Crystal; Symmetry; Case; Theory; Remark; Result
a-TiO2 slab with 4.1 surface OH per nm²; -; "reaction BuPO3H2 → O2P(OH)Bu* + H* (by O-H scission; BuPO3H2 = butylphosphonic acid), lateral cell area 1.46 nm², under 10 Pa of gas"; transition-state theory on HSE06-D3(BJ)//r2SCAN+rVV10; "r2SCAN+rVV10 missed its lab check on sticking probabilities; one patch of a glass that a learned potential made"; decadic logarithm of the rate coefficient in s⁻¹ for reaction out of the adsorbed state at 250 °C 9.8
Zn/1H-WS2 free-standing monolayer with a four-S vacancy cluster made of two adjacent empty columns (one Zn atom); -; -; HSE06+rVV10 on r2SCAN+rVV10 geometries; not checked against measurements; penetration barrier through the sheet from the landing site 2.04 eV
GeLuRh; Pnma; relaxed using the r2SCAN functional, b the shortest axis and c the longest; r2SCAN + SOC + Boltzmann transport with a constant mean free path; not checked against measurements; "orbital MR (B ⊥ I, Bλ = 100 T nm, three-axis average) 1.0 %; orbital MR (B ⊥ I, Bλ = 1000 T nm, three-axis average) 28 %; orbital Δρ/ρ (B ∥ I, three-axis average, Bℓ = 100 T nm) 0.33 %; orbital Δρ/ρ (B ∥ I, three-axis average, Bℓ = 1000 T nm) 8.9 %"
amorphous In-Zn oxide (In:Zn = 1:3); -; "O atom (bonded to 1 In and 3 Zn; 3.56 Å from the defect) at interstitial H (charge +1; as a hydroxyl; nearest metals Zn at 2.3 Å, Zn at 2.4 Å, Zn at 2.4 Å, Zn at 2.6 Å and Zn at 2.6 Å)"; DFT-r2SCAN; "such values missed their lab check; a learned potential made the glass"; "oxygen-17 quadrupolar coupling C_Q -2.29 MHz; electric-field-gradient (EFG) asymmetry η 0.78"
gas-phase reaction As(NCO)3 → As(NCO)2 + NCO; -; -; r2SCAN-D4//PBE0-D3(BJ); not checked against measurements; bond strength as the dissociation enthalpy at T = 298 K 306.1 kJ/mol
[VOF(OH)(H2O)3]+ in water; -; singlet with a distorted octahedral ligand arrangement; B3LYP-D4/C-PCM with no outer waters; -; "r(V–F) 1.776 Å; bond length R(V–O_oxo) 1.564 Å; V–O_OH distance 1.762 Å; shortest V–O_w bond distance 2.082 Å; V–H2O bond length (max) 2.288 Å"
amorphous SiO2 surface with OH at an areal density of 4.1 nm⁻²; -; "surface O atom (bonded to Si, and to Hf of the adsorbate; 0.7 Å below the adsorbate-free surface's top heavy atom) beside reacted Hf(OEt)4 (split into C6H15HfO3 (on O) and C2H5O (on Si)), adsorbed at an areal density of 0.34/nm²"; r2SCAN+rVV10; "one small patch, and a learned potential made the glass; the surface is metastable, as it has a lower form; other products may be lower"; "bonded O–Si distance 1.59 Å; d(O–Hf_ads) 2.01 Å"
gas-phase dissociation SiF2(NHMe)⁻ → SiF(NHMe) + F⁻; -; -; ωB97M-V//ωB97X-D3(BJ); not checked against measurements; fragmentation energy at 0 K 2.81 eV
amorphous In-Ga-Zn oxide (In:Ga:Zn = 3:1:2); -; In atom (bonded to 5 O at 2.05 to 2.37 Å), defect-free, quenched sample 7; HSE06 on r2SCAN geometries; "such values missed their lab check, which had only other elements; a learned potential made the glass"; nuclear quadrupole interaction constant C_Q(¹¹⁵In) 247 MHz
wurtzite GaN with Sc on 41.7% of the cation sites; -; (0001) film at -1% biaxial strain, one quasi-random Ga28Sc20N48 cell; r2SCAN+rVV10; not checked against measurements; electromechanical coupling factor kt² 8.8 %
InGaZnO4; P2/m; Si on Ga's site next to a vacancy of O, with its cations ordered, in its lowest form at each charge; DD-r2SCAN; "the pair may not be bound; its two charges lie on unlike sites or axes; not checked against measurements"; "(+3/+1) transition level above the valence band 2.77 eV; dε(+3/+1)/dP, referenced to the VBM -48 meV/GPa; pressure coefficient of the depth of the (+3/+1) charge transition level below the conduction band edge 71 meV/GPa"
tetragonal rutile stannic oxide; -; Ga_Sn, charge 0, spin 1/2, about C2v symmetry, nucleus: Sn with 6 O at 2.05 to 2.08 Å, 4.19 Å from the atom with the most spin, mean of 4 alike; DFT-HSE06; -; spin density integrated over the atom's Voronoi cell 0.000 electrons
hydroxylated m-ZrO2(-111) with 4.5 bridging OH/nm²; -; "reaction O-H* + HfCl4 → O-HfCl3* + HCl at a full inhibitor layer of butylphosphonic acid (bound by BuPO3H2 + OH* → PC4H10O3* + H2O; 4.5 per nm²), less one molecule per cell,, 1.33 nm² of surface per supercell"; optB88-vdW//r2SCAN+rVV10; "not checked against measurements; other bonds change too; the reference layer relaxed to a lower form"; reaction energy from the separated reactants to the adsorbed products 0.00 eV
Pd5HgAs; P4/mmm; r2SCAN structure; DFT-r2SCAN; -; "Sharvin conductance per unit area through the (001) plane 0.579 ×10¹⁵ S/m²; Sharvin conductance per unit area through the (100) plane 0.507 ×10¹⁵ S/m²; Sharvin conductance per unit area through the (110) plane 0.556 ×10¹⁵ S/m²; Sharvin conductance per unit area through the (101) plane 0.540 ×10¹⁵ S/m²; Sharvin conductance per unit area through the (111) plane 0.549 ×10¹⁵ S/m²"
amorphous WO3 with 4.1 OH per nm² (a model of tungsten's native oxide); -; reaction O-H* + SiMe3(NMe2) → O-SiMe3* + HNMe2 (SiMe3(NMe2) = (dimethylamino)trimethylsilane), 1.46 nm² cell, gas at 10 Pa; transition-state theory on optB88-vdW//r2SCAN+rVV10; "r2SCAN+rVV10 missed its lab check on sticking probabilities; a higher saddle may lie on the way; a lower path may exist; no saddle was found; one patch of a glass that a learned potential made; with estimated vibrations"; "log10 of the net rate per site in s⁻¹ at 150 °C, for this reaction in the absence of competing ones 4.4; log10 of the net rate per site in s⁻¹ at 250 °C, for this reaction in the absence of competing ones 4.3; log10 of the net rate per site in s⁻¹ at 350 °C, for this reaction in the absence of competing ones 4.2; log10 of the net rate per site in s⁻¹ at 450 °C, for this reaction in the absence of competing ones 4.0"
perovskite SrTiO3; -; (110) film at +3% biaxial strain, space group Cc; r2SCAN+rVV10; not checked against measurements; "mean strontium–ligand distance 2.768 Å; shortest Sr–ligand distance 2.622 Å; effective coordination number (ECoN) of Sr 11.3; maximum displacement of strontium atoms from their ideal sites 0.15 Å; mean titanium–ligand distance 1.947 Å; shortest Ti–ligand distance 1.864 Å"
methyl-terminated OSG (SiCOH) with Me/Si ≈ 0.33 (Si30C10O55H30 cell); -; reaction Si-CH3 + NH3 → Si-NH2 + CH4 of one molecule with one Si-CH3 bond, one bond chosen for product stability, 1.83 Å long, coordination 3 O + 1 C at the attacked Si and 3 H + 1 Si at the leaving C, angles to the bond at that C 109°, 112°, 113°; r2SCAN on r2SCAN+rVV10 geometries; "not checked against measurements; the glass is a bond-switching model"; energy of the molecular precursor state relative to the gas-phase molecule plus the empty glass 0.20 eV
manganese substituted on the Cu sublattice at the symmetric (101)[010] tilt grain boundary in θ-CuAl2; -; number of solute atoms per unit GB area = 1.08 nm⁻²; DFT-r2SCAN; "a lower structure of the clean boundary exists; the solute's site lies off the boundary plane"; "d_min(Mn-Cu) 2.40 Å; d_min(Mn-Al) 2.42 Å; solute-induced expansion normal to the boundary (relative to the clean boundary) 0.03 Å"
metallic rhodium; Fm-3m; Os_Rh; DFT-r2SCAN; -; "relaxation volume V_rel calculated with a supercell of 216 lattice sites 0.2 Å3; shortest defect–Rh distance 2.67 Å; net atomic charge of the Os defect atom from Bader analysis 0.19 e"
baddeleyite-type hafnium dioxide; -; Ta_Hf, charge 0, spin 1/2, about C1 symmetry, nucleus: O with 2 Hf at 2.04 to 2.14 Å and 1 Ta at 2.05 Å, 2.05 Å from the atom with the most spin; DFT-HSE06; -; "Fermi contact hyperfine coupling a_iso of ¹⁷O 3.87 MHz; ¹⁷O dipolar hyperfine coupling T (A∥ = a_iso + 2T) -3.34 MHz; spin density integrated over the atom's Voronoi cell 0.035 electrons; integrated s spin density inside the atomic PAW sphere -0.001 electrons; PAW-sphere p spin population of the atom 0.003 electrons"
P2O5-SiO2 glass with an atomic ratio Si:P of 8:1 (model composition Si32P4O74); -; reaction P-O + HF → P-F + H-O of one molecule with one P-O bond, scissile bond of 1.59 Å chosen to give a low-energy product, attacked P center 4-fold coordinated by O, departing O 2-fold by P with a bond angle of 132°; PBE0-D3(BJ) on r2SCAN+rVV10 geometries; the glass is a bond-switching model; "computed supercell bandgap at the Γ point prior to insertion of the molecule 7.79 eV; computed cell bandgap at the Γ point with the molecule adjacent, prior to reaction 7.81 eV; computed E_g(Γ) of the product cell 7.43 eV"
β-Ga2O3; C2/m; N on O's site next to interstitial H, charge 0, at a 3-fold site of O, Cs symmetry, local vibrational mode: the highest of 3, mainly a stretch of N-H; HSE06 at r2SCAN's lattice; -; harmonic frequency ω 3257 cm^-1
gas-phase dissociative electron attachment e⁻ + GeCl3(OMe) → GeCl3⁻ + OCH3; -; -; PBE0-D3(BJ)//ωB97X-D3(BJ); not checked against measurements; thermodynamic threshold energy at 0 K -0.34 eV
Si(100)-(2×1), with one Br on each dimer atom; -; etch step (*Si)2(*SiBr)SiBr + HBr(g) → (*Si)2SiBr2 + *SiHBr (HBr breaking the Si-Si dimer bond), 1.18 nm² cell; r2SCAN+rVV10; -; "zero-point energy correction to the activation barrier, relative to the adsorbed state -0.03 eV; zero-point correction to the apparent activation barrier, measured from the separated reactants -0.01 eV; zero-point energy change upon adsorption prior to reaction 0.02 eV; ZPE(product) − ZPE(separated reactants) 0.07 eV"